[r²SCAN on HSE06 geometries] 4H-SiC (P6_3mc, No. 186), Si-Mg pair (Si_C–Mg_Si), 4H polytype, charge +3, spin 1/2, on the quasi-cubic site of C and the quasi-cubic site of Si, about Cs symmetry, nucleus: Si with 4 C at 1.82 to 1.97 Å, 1 Mg at 2.39 Å and 3 Si at 2.45 to 2.49 Å, part of the defect, 4.29 Å from the atom with the most spin (remark: the isotropic part lacks core polarization): Fermi-contact hyperfine coupling a for silicon-29 = 2.24 MHz, b(²⁹Si) (A∥ = a + 2b) = 0.22 MHz
[DD-PBE0 on HSE06 geometries] β-Si3N4 (P6_3/m, No. 176), Si-Si pair (Si_N–Si_N), charge -1, spin 1/2, on the N site with 3 Si at a mean 1.73 Å and the N site with 3 Si at a mean 1.73 Å, about C1 symmetry, nucleus: Si with 4 Si at 2.17 to 2.25 Å, part of the defect, 3.31 Å from the atom with the most spin (remark: this charge is never the stable one; the isotropic part lacks core polarization): Fermi-contact hyperfine coupling a for silicon-29 = 3.54 MHz, b(²⁹Si) (A∥ = a + 2b) = -0.34 MHz
[PBEsol on HSE06 geometries] alpha-quartz SiO2 (P3_221, No. 154), Ge-Ga pair (Ge_Si–Ga_Si), charge 0, spin 1/2, about C1 symmetry, nucleus: Si with 4 O at 1.60 to 1.62 Å, 3.62 Å from the atom with the most spin (remark: HSE06, which gave the structure, may spread the hole too far; the isotropic part lacks core polarization): Fermi-contact hyperfine coupling a for silicon-29 = 1.92 MHz, b(²⁹Si) (A∥ = a + 2b) = -0.27 MHz
[PBEsol on HSE06 geometries] Si-I, S-Pt pair (S_Si–Pt_Si), charge 0, spin 1, about C3v symmetry, nucleus: Si with 4 Si at 2.36 Å, 3.8 Å from the atom with the most spin, mean of 6 alike (remark: the ground state is unsure; a mean over unlike nuclei or directions; not a gapped ground state in this method; sensitive to the k-mesh; rough, as it's sensitive to the k-mesh; the isotropic part lacks core polarization): Fermi-contact hyperfine coupling a for silicon-29 = -10.3 MHz, b(²⁹Si) (A∥ = a + 2b) = -0.91 MHz